First-principles data

r2SCAN+U run on CrPaGe2O8 in I-4m2 finished: avg. Bader charge (Cr) = 2.01 e, avg. Bader charge (Pa) = 3.12 e, avg. Bader charge (Ge) = 2.46 e, avg. Bader charge (O) = -1.26 e
r2SCAN+rVV10 run on PtVTe₄ in #12 finished: avg. Bader charge (Pt) = -0.42 e, avg. Bader charge (V) = 1.14 e, avg. Bader charge (Te) = -0.18 e
r2SCAN run on Ti6ZnSb2 in P-62m finished: avg. Bader charge (Ti) = 0.98 e, avg. Bader charge (Zn) = -2.08 e, avg. Bader charge (Sb) = -1.89 e
r2SCAN+rVV10 run on K₂AgPS₄ in #2 finished: avg. Bader charge (K) = 0.83 e, avg. Bader charge (Ag) = 0.39 e, avg. Bader charge (P) = 1.54 e, avg. Bader charge (S) = -0.90 e